| Compound | Symmetry | Case | Theory | Result |
|---|---|---|---|---|
| Ba2VN3 | Cmcm | S substituting for N (6-fold site), 1 in 18 | TASK | net spin magnetic moment per cell 1 μB; maximum local spin moment 0.378 μB |
| Ca3FeO | Pm-3m | - | LDA (VWN) | total magnetic moment per atom 0.49 μB/atom |
| ZrSn2TiTe8 | C2/m | - | SCAN+rVV10 | DOS within ~0.4 eV of EF 0.464 states/eV per atom |
| SrNiGa3 | I4mm | (100) facet, 4.3 Å slab | HSE06 hybrid DFT | WF 3.35 eV |
| Nb2W2Mo3C7 | P3m1 | Ag(Mo) defect (site 2 of 3), with 16.7% silver | r2SCAN meta-GGA | unit-cell parameter a 2.970 Å; unit-cell parameter c 19.95 Å; lattice volume change on a per-atom basis 1.788 % |
| In2Ga4P5As | R3 | Ge(P) defect (next to 4 Ga), site fraction 1/10 | r2SCAN meta-GGA | unit-cell parameter a 6.896 Å; unit-cell parameter c 19.83 Å; average of the 4 shortest interatomic distances from the doping site 2.467 Å; lattice volume change on a per-atom basis 1.271 % |
| GeSi6C6Sn | Cm | neutral Li interstitial, 42-atom cell, from the pure elements | DFT (PBEsol) | E_form 1.13 eV |
| tetragonal SrTiO3 | I4/mcm | Li substituting for Ti, 1 in 8 | PBE0 | calculated gap between the highest occupied and lowest unoccupied levels 0.000 eV; net spin magnetic moment per cell 3 μB; maximum local spin moment 0.430 μB |
| ordered Mg0.5Zn0.5Pd | I4/mmm | - | r2SCAN+SOC | DOS within ~0.4 eV of EF 0.254 states/eV per atom |
| CoNi2Te2 | Ibam | - | DFT (PBEsol) | volume 15.7 Å^3/atom |
| CsRbSb2S4 | C2 | neutral Rb vacancy, 32-atom cell | DFT (PBEsol) | calculated width of the largest electronic gap close to EF 1.703 eV; calculated gap between the highest occupied and lowest unoccupied levels 0.000 eV |
| Sc6MnAs2 | - | (10-10) film, about 12 Å thick (on the ordered crystal's own axes) | DFT (PBEsol) | DOS within ~0.2 eV of EF 0.885 states/eV per atom |
| Ba2PI | R-3m | - | vdW-DF3-opt2 | effective mass of electrons 0.47 m0 |
| NaCaClBr2 | Cmcm | (100) facet, 6.2 Å slab | HSEsol | calculated band-gap energy 4.78 eV |
| BaSrGa4O8 | P-31m | Li(i)[0] defect, 42-atom supercell, elemental reference states | DFT (PBEsol) | E_form 0.33 eV |
| Nb5VW4 | P4/mmm | (101) surface, 6.3 Å film | r2SCAN meta-GGA | WF 3.78 eV |